CuNbO₃ (0 0 1) surface (C2/m, No. 12), on: cation / r²SCAN (remark: with the H2O split) / E_ads(H₂O) on a metal or metalloid ion: -1.35 eV / E_ads(CO) − E_ads(H₂O) on a metal or metalloid ion: -0.15 eV
delta′-niobium nitride / r²SCAN / E_f: -1.31 eV per atom [measured: NbN (phase not stated): formation enthalpy -235.9 kJ/mol, or -1.222 eV/atom (298 K)]
Ta4W4CuHg (C2/m) / r²SCAN / mean surface energy of the equilibrium morphology: 1.07 J m⁻² / Wulff area fraction of the main facet family: 71 % / degree of flatness of the equilibrium particle shape: 4.51 / degree of elongation of the equilibrium particle shape: 1.22 / equilibrium morphology sphericity: 0.61 / ΔE_f (5 nm particle): 0.231 eV per atom
Hf2BN (P63/mmc) / r²SCAN / atomic volume: 12.4 Å^3/atom
MgCdZnF6 (P42nm), (210) surface / r²SCAN / specific surface energy: 0.71 J m⁻²
Cu₃IrO₆Sc₂ (C2/m, No. 12) / r2SCAN+U / calculated band gap: 2.09 eV
N₄O₄Ti₄TlV₂ (P2₁, No. 4) / r²SCAN / atomic volume: 11.8 Å^3/atom
BeRb₂Se₂SiTe₂ (Fdd2, No. 43) / r2SCAN+rVV10 / net magnetic moment μ: 0.00 μB per atom
Yb2ScTaO6 (P21/c) / r²SCAN / ε_∞ (r2SCAN): 10.61
InSe (Pnnm), interstitial H / the study of a defect (r2SCAN, against HSE06's band edges) / mid-gap defect formation energy in the most favourable chemical-potential limit: 1.41 eV
Al₃GaO₆ (Ia3̄, No. 206) / HSE / atomic volume: 9.0 Å^3/atom
Cd₂I₂Te (I4̄m2, No. 119) / r2SCAN+rVV10 / atomic volume: 38.6 Å^3/atom
otavite (cadmium carbonate) (R3̄c, No. 167) / HSE / calculated min. direct gap: 5.60 eV / calculated E_g^SOC: 4.67 eV / ρ_calc: 4.93 g cm⁻³ / formation energy with respect to competing phases: -208 meV/atom [measured: density 4.96 g/cm³ (otavite, synthetic)]
YAgO2 (I41/amd) / r²SCAN / E_f: -2.38 eV per atom
InMgPd (F4̄3m, No. 216) / r²SCAN / modulus of elasticity in shear: 18 GPa / modulus of elasticity in tension: 51 GPa
zinc-blende BeSe (F-43m) / HSE06 with spin-orbit coupling where it matters, averaged at 300 K, over all directions / HSE06 mean hole effective mass m_h*: 0.54 m_e
MgTlAs (P21/m) / r²SCAN / ρ_calc: 6.56 g cm⁻³ / atomization energy per atom: 2.65 eV per atom
Ge₈Se₂₄Si₃Zr (1 1 0) surface (P1, No. 1) / r2SCAN+rVV10 (remark: perhaps lowered by a distortion) / specific surface energy: 0.54 J m⁻²
LiNi₂Si₂ (0 0 1) surface (I4/mmm, No. 139), treated as non-magnetic / GGA-PBEsol / work function: 3.52 eV
Ag₂BeO₄ (P4/nmm, No. 129) / r2SCAN+rVV10 / ρ_calc: 5.83 g cm⁻³ / formation energy with respect to competing phases: 103 meV/atom / atomization energy per atom: 3.97 eV per atom
Na8Ti8S31 (P1) / DD-RSH-CAM / calculated band gap: 2.40 eV
Mg₄N₄Th (I4/m, No. 87) / HSE / calculated band gap: 1.92 eV
B₃In₂O₉Y (P3̄c1, No. 165), neutral oxygen monovacancy / r²SCAN / net magnetic moment of the vacancy supercell relative to the pristine supercell: 0.00 μ_B
LiS₈Sn₄ (1 1 1) surface (F4̄3m, No. 216) / r²SCAN / specific surface energy: 0.15 J m⁻²
Al₅GaS₂Se₁₀Zn₃ (C2, No. 5) / r2SCAN+rVV10 / modulus of elasticity in shear: 29 GPa / modulus of elasticity in tension: 72 GPa
In₂N₄SnZn (Pmn2₁, No. 31) / HSE / E_f: 0.05 eV per atom
InO₄Pa (I4₁/a, No. 88) / r²SCAN / ρ_calc: 8.84 g cm⁻³ / formation energy with respect to competing phases: 12 meV/atom / atomization energy per atom: 6.36 eV per atom
GdLuO₃ (R3̄, No. 148) / r²SCAN / atomic volume: 14.5 Å^3/atom
CoNbO4 (C2/m) / r²SCAN / bulk modulus K: 195 GPa
PtTa₄Zn₂ (112̄1) surface (P6/mmm, No. 191) / r²SCAN / specific surface energy: 2.53 J m⁻²
N₂OZr₂ (P3̄m1, No. 164) / r²SCAN / calculated band gap: 1.73 eV
Ga₄P₃Sb (P6₃mc, No. 186) / r2SCAN+rVV10 / atomic volume: 22.0 Å^3/atom